Simulation summary

Within HSE, the (001) surface plane of NaSb (space group P2_1/c) (d_slab = 16.4 Å) is found to have an E_vac − E_VBM of 3.8 eV. Within GGA-PBE, the (010) surface plane of ordered In0.75Al0.25P (space group Cm) (d_slab = 6.2 Å) is found to have an E_vac − E_VBM of 5.4 eV. An atomically thin sheet of niobium oxide diiodide (space group C2) (1-layer) was studied in r2SCAN+rVV10, where its E_vac − E_VBM equals 5.5 eV. Within PBE0@PBE, an atomically thin sheet of O2PbSn (space group Imma) (1-layer) is found to have an E_vac − E_VBM of 5.7 eV. The (001) surface of BaSiN2 (space group Cmce) (7.6 Å film) was studied in HSE06@PBE, where its E_vac − E_VBM equals 3.9 eV. An atomically thin sheet of cobalt(II) chloride (space group P-3m1) (1-layer) was studied in revPBE, where its E_vac − E_VBM equals 5.8 eV. Within PBE+D3(BJ), the (001) surface plane of theta-aluminum oxide (d_slab = 10.9 Å) is found to have an E_vac − E_VBM of 6.8 eV. A sheet of InS was studied in HSE, where its E_vac − E_VBM equals 6.9 eV. Within GGA-PBE, the (001) surface plane of scheelite-type zirconium orthosilicate (d_slab = 13.3 Å) is found to have an E_vac − E_VBM of 7.4 eV. Cl incorporated on the Br sublattice (Cl_{Br}) in a sheet of BrLiO4 (1/4 substitution) was studied in HSE, where its E_vac − E_VBM equals 9.6 eV. The (010) surface of KNO3 phase IV (space group Pnma) (5.3 Å film) was studied in DFT-LDA, where its E_vac − E_VBM equals 6.3 eV. An atomically thin sheet of boron nitride (space group P-6m2) (thickness of 2 layers) was studied in GGA-PBE (remark: doubtful), where its E_vac − E_VBM equals 5.9 eV. The (11-20) surface of AlBN2 (space group P3m1) (5.7 Å film) was studied in DFT-LDA, where its E_vac − E_VBM equals 5.4 eV. Within DFT-LDA, the (110) surface plane of zinc-blende Si0.5Sn0.5 (8.6 Å slab, dangling bonds saturated with H) is found to have an E_vac − E_VBM of 4.6 eV. Within GGA-PBEsol, the (100) surface plane of Cd2MgS3 (space group Pmn2_1) (d_slab = 8.2 Å) is found to have an E_vac − E_VBM of 6.2 eV. Within PBE+D3(BJ), an atomically thin sheet of orthorhombic arsenic (1-layer) is found to have an E_vac − E_VBM of 4.1 eV.